Calculated properties

## boron antimonide (space group F-43m)
GW (G₀W₀@PBE) results
calculated electronic band gap: 1.13 eV

## rock-salt magnesium oxide, [111] axis strained by +3%, remaining dimensions unchanged
DFT-PBE results
calculated electronic band gap: 4.13 eV
measured: unstrained MgO (Fm-3m): band gap = 7.77 eV

## BaAl2ZrO6 (space group P4/mmm), at a pressure of 10 GPa
MS2 results
calculated electronic band gap: 2.02 eV

## cubic GeTe (space group Fm-3m)
DFT-HSE06 results
calculated electronic band gap: 0.46 eV
measured: GeTe (R3m): optical gap = 0.8 eV (crystalline, approximate absorption edge, probably Burstein-shifted above the true gap)